1. Ca3TbAlTi3O12 (Ibca), (001) surface: r2SCAN specific surface energy 1.29 J/m²
2. Ti-Cu-Zn compound Ti2CuZn3 (P63/mmc), (11-21) facet: r2SCAN specific surface energy 1.88 J/m²
3. Cu4I3Br (Cm), (010) facet: r2SCAN specific surface energy 0.16 J/m²
4. lead cadmium hafnium oxide (Pb2Cd4HfO8) (I4/mmm), (001) facet: r2SCAN specific surface energy 0.32 J/m²